Ti3Ir2Pd (P4/mmm)
functional: DFT (r2SCAN)
partial DOS of Ti 3d states at E$_F$ per eV and Ti atom: 1.03
partial DOS of Ir 5d states at E$_F$ per eV and Ir atom: 0.30
partial DOS of Pd 4d states at E$_F$ per eV and Pd atom: 0.28

NbCoRhZn (F-43m)
functional: DFT (r2SCAN)
partial DOS of Nb 4d states at E$_F$ per eV and Nb atom: 0.60
partial DOS of Co 3d states at E$_F$ per eV and Co atom: 0.29
partial DOS of Rh 4d states at E$_F$ per eV and Rh atom: 0.37
partial DOS of Zn 3d states at E$_F$ per eV and Zn atom: 0.008

W3Mn20C6 (R-3m)
functional: DFT (r2SCAN)
partial DOS of W 5d states at E$_F$ per eV and W atom: 0.44
partial DOS of Mn 3d states at E$_F$ per eV and Mn atom: 0.69
partial DOS of C 2p states at E$_F$ per eV and C atom: 0.11

YFeNi$_2$ (R$\bar{3}$m, rhombohedral)
functional: DFT (r2SCAN)
partial DOS of Y 4d states at E$_F$ per eV and Y atom: 0.44
partial DOS of Fe 3d states at E$_F$ per eV and Fe atom: 0.44
partial DOS of Ni 3d states at E$_F$ per eV and Ni atom: 0.29

Ir$_2$AgSn$_4$ (R$\bar{3}$m, rhombohedral)
functional: DFT (r2SCAN)
partial DOS of Ir 5d states at E$_F$ per eV and Ir atom: 0.40
partial DOS of Ag 4d states at E$_F$ per eV and Ag atom: 0.062
partial DOS of Sn 5s states at E$_F$ per eV and Sn atom: 0.069
partial DOS of Sn 5p states at E$_F$ per eV and Sn atom: 0.36

Mg$_4$PdAu$_5$ (C2/m, monoclinic)
functional: DFT (r2SCAN)
partial DOS of Pd 4d states at E$_F$ per eV and Pd atom: 0.21
partial DOS of Au 5d states at E$_F$ per eV and Au atom: 0.058

Ba$_2$PtAuN (P4/mmm, tetragonal)
functional: r²SCAN+rVV10
partial DOS of Ba 5d states at E$_F$ per eV and Ba atom: 0.45
partial DOS of Pt 5d states at E$_F$ per eV and Pt atom: 0.29
partial DOS of Au 5d states at E$_F$ per eV and Au atom: 0.027
partial DOS of N 2p states at E$_F$ per eV and N atom: 0.25

Zr$_6$IrGe$_2$ (P$\bar{6}$2m, hexagonal)
functional: DFT (r2SCAN)
partial DOS of Zr 4d states at E$_F$ per eV and Zr atom: 1.25
partial DOS of Ir 5d states at E$_F$ per eV and Ir atom: 0.52
partial DOS of Ge 4s states at E$_F$ per eV and Ge atom: 0.013
partial DOS of Ge 4p states at E$_F$ per eV and Ge atom: 0.25

FeTa3S6 (P6322)
functional: DFT (r2SCAN)
partial DOS of Fe 3d states at E$_F$ per eV and Fe atom: 0.73
partial DOS of Ta 5d states at E$_F$ per eV and Ta atom: 0.60
partial DOS of S 3p states at E$_F$ per eV and S atom: 0.087

LaPdZn (P6$_3$/mmc, hexagonal)
functional: DFT (r2SCAN)
partial DOS of La 5d states at E$_F$ per eV and La atom: 0.98
partial DOS of La 4f states at E$_F$ per eV and La atom: 0.11
partial DOS of Pd 4d states at E$_F$ per eV and Pd atom: 0.13
partial DOS of Zn 3d states at E$_F$ per eV and Zn atom: 0.007

Ca3PtAu2 (Cmmm)
functional: DFT (r2SCAN)
partial DOS of Ca 3d states at E$_F$ per eV and Ca atom: 0.56
partial DOS of Pt 5d states at E$_F$ per eV and Pt atom: 0.10
partial DOS of Au 5d states at E$_F$ per eV and Au atom: 0.037

Zr$_2$Bi (C2/m, monoclinic)
functional: DFT (r2SCAN)
partial DOS of Zr 4d states at E$_F$ per eV and Zr atom: 0.61
partial DOS of Bi 6s states at E$_F$ per eV and Bi atom: 0.012
partial DOS of Bi 6p states at E$_F$ per eV and Bi atom: 0.062

Sc$_2$Fe$_5$GeB$_2$ (P4/mbm, tetragonal)
functional: DFT (r2SCAN)
partial DOS of Sc 3d states at E$_F$ per eV and Sc atom: 0.20
partial DOS of Fe 3d states at E$_F$ per eV and Fe atom: 0.69
partial DOS of Ge 4s states at E$_F$ per eV and Ge atom: 0.036
partial DOS of Ge 4p states at E$_F$ per eV and Ge atom: 0.16
partial DOS of B 2p states at E$_F$ per eV and B atom: 0.15

La$_2$Pd$_6$BAs (R$\bar{3}$m, rhombohedral)
functional: DFT (r2SCAN)
partial DOS of La 5d states at E$_F$ per eV and La atom: 0.46
partial DOS of La 4f states at E$_F$ per eV and La atom: 0.038
partial DOS of Pd 4d states at E$_F$ per eV and Pd atom: 0.14
partial DOS of B 2p states at E$_F$ per eV and B atom: 0.26
partial DOS of As 4s states at E$_F$ per eV and As atom: 0.016
partial DOS of As 4p states at E$_F$ per eV and As atom: 0.30

Ca$_3$Rh (Cmcm, orthorhombic)
functional: r²SCAN+rVV10
partial DOS of Ca 3d states at E$_F$ per eV and Ca atom: 0.42
partial DOS of Rh 4d states at E$_F$ per eV and Rh atom: 0.28

Sc$_{12}$Ni$_5$Sn (Immm, orthorhombic)
functional: DFT (r2SCAN)
partial DOS of Sc 3d states at E$_F$ per eV and Sc atom: 0.90
partial DOS of Ni 3d states at E$_F$ per eV and Ni atom: 0.39
partial DOS of Sn 5s states at E$_F$ per eV and Sn atom: 0.008
partial DOS of Sn 5p states at E$_F$ per eV and Sn atom: 0.20

MgNbRuIr (F$\bar{4}$3m, cubic)
functional: DFT (r2SCAN)
partial DOS of Nb 4d states at E$_F$ per eV and Nb atom: 0.044
partial DOS of Ru 4d states at E$_F$ per eV and Ru atom: 0.018
partial DOS of Ir 5d states at E$_F$ per eV and Ir atom: 0.014

Ba$_2$Ca$_3$Pd$_2$ (C2/m, monoclinic)
functional: DFT (r2SCAN)
partial DOS of Ba 5d states at E$_F$ per eV and Ba atom: 0.80
partial DOS of Ca 3d states at E$_F$ per eV and Ca atom: 0.30
partial DOS of Pd 4d states at E$_F$ per eV and Pd atom: 0.064

Y$_2$ScZnN (P4/mmm, tetragonal)
functional: DFT (r2SCAN)
partial DOS of Y 4d states at E$_F$ per eV and Y atom: 1.11
partial DOS of Sc 3d states at E$_F$ per eV and Sc atom: 0.97
partial DOS of Zn 3d states at E$_F$ per eV and Zn atom: 0.016
partial DOS of N 2p states at E$_F$ per eV and N atom: 0.025

Zr6Co5Cu (Immm)
functional: DFT (r2SCAN)
partial DOS of Zr 4d states at E$_F$ per eV and Zr atom: 0.70
partial DOS of Co 3d states at E$_F$ per eV and Co atom: 0.21
partial DOS of Cu 3d states at E$_F$ per eV and Cu atom: 0.14

La4B2CI5 (C2/m)
functional: r²SCAN+rVV10
partial DOS of La 5d states at E$_F$ per eV and La atom: 0.24
partial DOS of La 4f states at E$_F$ per eV and La atom: 0.029
partial DOS of B 2p states at E$_F$ per eV and B atom: 0.042
partial DOS of C 2p states at E$_F$ per eV and C atom: 0.025
partial DOS of I 5p states at E$_F$ per eV and I atom: 0.018

Cs$_2$Cu$_2$IrO$_6$ (R$\bar{3}$m, rhombohedral)
functional: r²SCAN+U
partial DOS of Cu 3d states at E$_F$ per eV and Cu atom: 0.22
partial DOS of Ir 5d states at E$_F$ per eV and Ir atom: 1.20
partial DOS of O 2p states at E$_F$ per eV and O atom: 0.32

Ti2Mn3Si (P63/mmc)
functional: DFT (r2SCAN)
partial DOS of Ti 3d states at E$_F$ per eV and Ti atom: 0.70
partial DOS of Mn 3d states at E$_F$ per eV and Mn atom: 0.50
partial DOS of Si 3p states at E$_F$ per eV and Si atom: 0.14

Ba$_2$CrTiSe$_6$ (P$\bar{3}$m1, trigonal)
functional: r²SCAN+rVV10
partial DOS of Ba 5d states at E$_F$ per eV and Ba atom: 0.12
partial DOS of Cr 3d states at E$_F$ per eV and Cr atom: 0.36
partial DOS of Ti 3d states at E$_F$ per eV and Ti atom: 0.11
partial DOS of Se 4p states at E$_F$ per eV and Se atom: 1.05

Ba$_2$AgAu$_3$As$_4$ (P$\bar{4}$m2, tetragonal)
functional: DFT (r2SCAN)
partial DOS of Ba 5d states at E$_F$ per eV and Ba atom: 0.19
partial DOS of Ag 4d states at E$_F$ per eV and Ag atom: 0.11
partial DOS of Au 5d states at E$_F$ per eV and Au atom: 0.22
partial DOS of As 4s states at E$_F$ per eV and As atom: 0.027
partial DOS of As 4p states at E$_F$ per eV and As atom: 0.64

Mn$_5$PdS$_8$ (F$\bar{4}$3m, cubic)
functional: DFT (r2SCAN)
partial DOS of Mn 3d states at E$_F$ per eV and Mn atom: 0.34
partial DOS of Pd 4d states at E$_F$ per eV and Pd atom: 0.37
partial DOS of S 3p states at E$_F$ per eV and S atom: 0.32

HoRh$_2$Si$_2$ (I4/mmm, tetragonal)
functional: DFT (r2SCAN)
partial DOS of Ho 5d states at E$_F$ per eV and Ho atom: 0.66
partial DOS of Rh 4d states at E$_F$ per eV and Rh atom: 0.39
partial DOS of Si 3p states at E$_F$ per eV and Si atom: 0.24

CaMg$_3$Rh$_4$ (P4/mmm, tetragonal)
functional: DFT (r2SCAN)
partial DOS of Ca 3d states at E$_F$ per eV and Ca atom: 0.19
partial DOS of Rh 4d states at E$_F$ per eV and Rh atom: 0.63

HfZr$_2$NiAu$_2$Al$_3$ (Amm2, orthorhombic)
functional: DFT (r2SCAN)
partial DOS of Hf 5d states at E$_F$ per eV and Hf atom: 0.55
partial DOS of Zr 4d states at E$_F$ per eV and Zr atom: 0.62
partial DOS of Ni 3d states at E$_F$ per eV and Ni atom: 0.17
partial DOS of Au 5d states at E$_F$ per eV and Au atom: 0.087
partial DOS of Al 3p states at E$_F$ per eV and Al atom: 0.22

La$_3$SbAsO (P2$_1$/m, monoclinic)
functional: r²SCAN+rVV10
partial DOS of La 5d states at E$_F$ per eV and La atom: 0.60
partial DOS of La 4f states at E$_F$ per eV and La atom: 0.052
partial DOS of Sb 5s states at E$_F$ per eV and Sb atom: 0.002
partial DOS of Sb 5p states at E$_F$ per eV and Sb atom: 0.074
partial DOS of As 4s states at E$_F$ per eV and As atom: 0.008
partial DOS of As 4p states at E$_F$ per eV and As atom: 0.047

ZnPtTaO$_6$ (P4$_2$nm, tetragonal)
functional: DFT (r2SCAN)
partial DOS of Zn 3d states at E$_F$ per eV and Zn atom: 0.068
partial DOS of Pt 5d states at E$_F$ per eV and Pt atom: 0.83
partial DOS of Ta 5d states at E$_F$ per eV and Ta atom: 0.061
partial DOS of O 2p states at E$_F$ per eV and O atom: 0.28

Ni$_3$Rh$_4$Ir$_2$ (C2/m, monoclinic)
functional: DFT (r2SCAN)
partial DOS of Ni 3d states at E$_F$ per eV and Ni atom: 1.22
partial DOS of Rh 4d states at E$_F$ per eV and Rh atom: 1.03
partial DOS of Ir 5d states at E$_F$ per eV and Ir atom: 1.17